Computed values

| formula | symmetry | system | method | remark | result |
|---|---|---|---|---|---|
| tetragonal K₂HgSiSe₄ | No. 121 | with the lattice vectors of K₂HgGeSe₄ | DFT-r2SCAN | - | elastic constant C13 8.76 GPa; elastic constant C33 75.17 GPa; elastic constant C44 7.88 GPa; Poisson's ratio (Hill average) 0.281; longitudinal speed of sound in a polycrystal 2.905 km/s; transverse speed of sound in a polycrystal 1.602 km/s |
| In2P2SnO8 | P-3 | - | BEEF-vdW | - | energy of formation -1.84 eV/atom |
| trigonal BaIrAlO₆ | No. 149 | - | DFT-HSE06 | doubtful | calculated band gap 0.92 eV |
| Cr3Pt7 | C2/m | - | DFT-PBEsol | - | energy of formation -0.20 eV/atom |
| monoclinic Zr₂PtNiSi₄ | No. 6 | - | TPSS | - | density of states within about 0.2 eV of the Fermi level 0.544 states/eV per atom |
| Ba4CuAgSb2O8 | I4/mmm | - | MACE-MPA-0 (machine-learned potential) | without LO-TO splitting | top optical phonon 611 cm-1 |
| monoclinic Rh₂BiAsS₂ | No. 4 | - | DFT-r2SCAN | - | mean electron mass 0.74 m_e |
| triclinic GaS₂ | No. 2 | - | r²SCAN+D3(BJ) | - | volume 22.1 Å³/atom |